Calculated properties

We ran r2SCAN+rVV10//rev-vdW-DF2 on adsorbed TiI3 on Si–Ti-terminated C54-TiSi2(131) (lattice constants ordered a < b < c) (remark: the same calculation in rev-vdW-DF2 missed its lab check) and found that its adsorption energy (negative if bound) is -4.65 eV and its formation energy (against Ti(s), HI(g) and H2(g)) is -7.47 eV.

We ran RPBE-D3//r2SCAN+rVV10 on atomic O adsorbed on amorphous SiO2 with 4.1 OH per nm² (coverage 0.69 per nm²) (remark: the same calculation in r2SCAN+rVV10 missed its lab check; distant slab atoms move, so it may depend on the cell's size; one small patch, and a learned potential made the glass; the surface is metastable, as it has a lower form; a bond of the surface opens) and found that its adsorption energy (negative if bound) is -1.88 eV and its adsorption energy (against half a free O2 molecule) is 1.02 eV.

We ran optB88-vdW//rev-vdW-DF2 on SiH$_4$* on Co(0001) (remark: the same calculation in rev-vdW-DF2 missed its lab check; some starts fell apart, so it may be short-lived) and found that its adsorption energy (negative if bound) is -1.65 eV.

We ran optB88-vdW//rev-vdW-DF2 on N$_2$* on Ru(10-15) (remark: the same calculation in rev-vdW-DF2 missed its lab check) and found that its adsorption energy (negative if bound) is -0.90 eV and its formation energy (against NH3(g) and H2(g)) is 0.65 eV.

We ran r2SCAN+rVV10 on B$_2$H$_6$ on hydroxylated wz-ZnO(10-10) (3.0 terminal OH, 3.0 bridging OH, 3.0 H$_2$O per nm²) (intact molecule, surface coverage 0.75 nm^-2) (remark: not checked against measurements; at best metastable, as a reacted form is lower in r2SCAN+rVV10) and found that its adsorption energy (negative if bound) is -0.35 eV.

We ran r2SCAN+rVV10 on Mo(NMe2)4 adsorbed on hydroxylated anatase TiO2(001), with 4.7 terminal OH per nm² (intact molecule, surface coverage 0.78 nm^-2) (remark: not checked against measurements; the gap nearly closes, so it's sensitive to the cell and method; the real surface's reconstruction is left out) and found that its adsorption energy (negative if bound) is -1.44 eV.

When BuPO3H2 adsorbed on bare Mo(110) (intact molecule, surface coverage 0.65 nm^-2) is calculated with vdW-DF2 (remark: the same calculation in r2SCAN+rVV10 missed its lab check), the adsorption energy (negative if bound) is -1.30 eV.

When adsorption system of CF on hydroxylated Al$_2$O$_3$(0001) (α phase), 15.3 bridging OH nm^-2 (intact molecule, surface coverage 0.73 nm^-2) is calculated with HSE06-D3//r2SCAN+rVV10 (remark: not checked against measurements), the adsorption energy (negative if bound) is -1.03 eV.

When SiH$_4$* on tetragonal MoSi$_2$(110) (Mo/Si termination) is calculated with rev-vdW-DF2 (remark: this method missed its lab check), the adsorption energy (negative if bound) is -1.29 eV.

When BCl$_3$ adsorbed on the fluorinated m-HfO$_2$(-111) surface with a surface F density of 18.3 nm⁻² (intact molecule, surface coverage 0.76 nm^-2) is calculated with RPA+rSE@PBEsol//r2SCAN+rVV10 (remark: not checked against measurements; the surface is metastable, as it has a lower form), the adsorption energy (negative if bound) is -0.41 eV.

We ran HSE06-D3//r2SCAN+rVV10 on pyridine adsorbed on Si(100)-(2×1), with one H on each dimer atom (intact molecule, surface coverage 0.85 nm^-2) (remark: not checked against measurements) and found that its adsorption energy (negative if bound) is -0.34 eV.

When SiH4 adsorbed on Rh(111) precovered with 7.0 Cl per nm² (1.01 nm² cell) is calculated with optB88-vdW//rev-vdW-DF2 (remark: the same calculation in rev-vdW-DF2 missed its lab check on clean surfaces; an adsorbed state may be short-lived; it may split as it lands), the adsorption energy (negative if bound) is -0.95 eV.

When HF on the hydroxylated (111) surface of cubic bixbyite Y$_2$O$_3$, 3.1 bridging OH nm⁻² (intact molecule, surface coverage 0.52 nm^-2) is calculated with RPA+rSE@PBEsol//r2SCAN+rVV10 (remark: not checked against measurements; at best metastable, as a reacted form is lower in r2SCAN+rVV10; a bond of the surface opens), the adsorption energy (negative if bound) is -0.49 eV.

When NbCl$_5$ on Si$_{0.5}$Ge$_{0.5}$(100)-(2×1):H, one H on every dimer atom (intact molecule, surface coverage 0.82 nm^-2) is calculated with rev-vdW-DF2//r2SCAN+rVV10 (remark: not checked against measurements; one random arrangement of the alloy), the adsorption energy (negative if bound) is -0.74 eV.

We ran optB88-vdW//rev-vdW-DF2 on Mo/N-terminated β-Mo$_2$N(001) with adsorbed HI (remark: the same calculation in rev-vdW-DF2 missed its lab check) and found that its adsorption energy (negative if bound) is -0.82 eV.

When Ni(iPr-amd)2 adsorbed on Al/Ni-terminated NiAl(110) precovered with 7.3 CH3 per nm² (1.64 nm² cell, iPr-amd: N,N'-diisopropylacetamidinate) is calculated with rev-vdW-DF2 (remark: this method missed its lab check on clean surfaces), the adsorption energy (negative if bound) is -1.06 eV.

When SiH$_2$I$_2$ adsorbed on the (0001) face of β-Si$_3$N$_4$ carrying 6.0 × 10¹⁴ cm⁻² NH$_2$ and 6.0 × 10¹⁴ cm⁻² NH (intact molecule, surface coverage 0.67 nm^-2) is calculated with ωB97M-V//r2SCAN+rVV10 (remark: not checked against measurements), the adsorption energy (negative if bound) is -0.71 eV.

When CoCp2 adsorbed on Co/Si-terminated CoSi(100) is calculated with rev-vdW-DF2 (remark: this method missed its lab check), the adsorption energy (negative if bound) is -1.42 eV and the formation energy (against Co(s), CH4(g) and H2(g)) is 10.97 eV.

We ran optB88-vdW//rev-vdW-DF2 on AlH$_2$Br* on W(110) (remark: the same calculation in rev-vdW-DF2 missed its lab check; some starts fell apart, so it may be short-lived) and found that its adsorption energy (negative if bound) is -3.29 eV and its formation energy (against Al(s), HBr(g) and H2(g)) is -3.67 eV.

We ran RPBE on H$_2$O/TiN(100), clean surface (intact molecule, surface coverage 0.86 nm^-2) (remark: the same calculation in r2SCAN+rVV10 missed its lab check) and found that its adsorption energy (negative if bound) is -0.23 eV.

When Hf(NMe2)4 adsorbed on hydroxylated bixbyite In2O3(111), with 3.4 bridging OH per nm² (intact molecule, surface coverage 0.56 nm^-2) is calculated with RPBE-D3//r2SCAN+rVV10 (remark: not checked against measurements; at best metastable, as a reacted form is lower in r2SCAN+rVV10; a bond of the surface opens), the adsorption energy (negative if bound) is -1.48 eV.

We ran rev-vdW-DF2 on the cyclo-CH$_2$CH$_2$CH$_2$CHCH adsorption structure on CoAl(110) with Al/Co surface termination (remark: this method missed its lab check) and found that its adsorption energy (negative if bound) is -1.38 eV and its formation energy (against CH4(g) and H2(g)) is 3.42 eV.

We ran rev-vdW-DF2 on Al(dmap)Cl2 adsorbed on Al-terminated θ-CuAl2(001) (dmap: 1-dimethylamino-2-propoxide) (remark: this method missed its lab check) and found that its adsorption energy (negative if bound) is -1.85 eV and its formation energy (against Al(s), CH4(g), H2O(g), NH3(g), HCl(g) and H2(g)) is -1.35 eV.

We ran rev-vdW-DF2 on Hacac adsorbed on Si-terminated PtSi(011) (axes b < a < c) (Hacac: acetylacetone (enol)) (remark: this method missed its lab check) and found that its adsorption energy (negative if bound) is -1.97 eV and its formation energy (against CH4(g), H2O(g) and H2(g)) is 3.33 eV.

We ran RPBE-D3//r2SCAN+rVV10 on AlEt3 adsorbed on a free monolayer of WSe2 (intact molecule, surface coverage 0.66 nm^-2) (remark: not checked against measurements; counts from the monomer, though the vapour can be largely dimers) and found that its adsorption energy (negative if bound) is -0.89 eV.

When CO/GaN(10-10), clean surface (intact molecule, surface coverage 1.01 nm^-2) is calculated with HSE06-D3//r2SCAN+rVV10 (remark: not checked against measurements), the adsorption energy (negative if bound) is -0.71 eV.

When H2O adsorbed on fluorinated MgO(111), with 13.1 bridging F per nm² (intact molecule, surface coverage 1.09 nm^-2) is calculated with HSE06-D3//r2SCAN+rVV10 (remark: not checked against measurements), the adsorption energy (negative if bound) is -0.14 eV.

When cyclo[CH(CH$_2$CH$_3$)CH$_2$CH$_2$CH$_2$CH$_2$] on Ru/Si-terminated CsCl-type RuSi(110) is calculated with RPBE//rev-vdW-DF2 (remark: the same calculation in rev-vdW-DF2 missed its lab check), the adsorption energy (negative if bound) is 0.45 eV and the formation energy (against CH4(g) and H2(g)) is 6.12 eV.

When EtOH adsorbed on bare β-Ga2O3(010) (coverage 0.73 per nm², intact) is calculated with r2SCAN+rVV10 (remark: the surface is metastable, as it has a lower form), the adsorption energy (negative if bound) is -2.02 eV.